Computed values

Compound, Symmetry, System, Functional, Remark, Result
β-Si₃N₄, No. 176, "silicon-site boron next to nitrogen-site carbon (B_{Si}–C_{N}), N site, CN = 3 (Si), d_avg = 1.73 Å, M = 1 μB (q = +1), 0 μB (q = 0)", r2SCAN, "from an extrapolated curve; such barriers missed their lab check, and real ones can be far lower", "classical thermal barrier for hole capture from the 1D configuration-coordinate model, starting charge state 0 0.32 eV; activation barrier for capture of a hole at charge 0, Marcus model 0.17 eV"
ordered Hf₀.₅Zr₀.₅O₂, No. 7, "zirconium-site lanthanum (La_{Zr}), net spin moment: 1 μB for charge 0, 0 μB for charge -1", r2SCAN, "the same atoms are lower as another defect; such barriers missed their lab check, and real ones can be far lower", "classical activation energy for electron capture at charge 0, from the CC diagram 1.34 eV"
monoclinic HfO₂, No. 14, "hafnium-site silicon next to an oxygen-site vacancy (Si_{Hf}–V_{O}), O site, CN = 3 (Hf), d_avg = 2.08 Å, M = 1 μB (q = -1), 0 μB (q = -2)", DD-r²SCAN, "such barriers missed their lab check, and real ones can be far lower", "classical activation energy for electron capture at charge -1, from the CC diagram 0.00 eV; Marcus electron-capture barrier, q = -1 0.00 eV"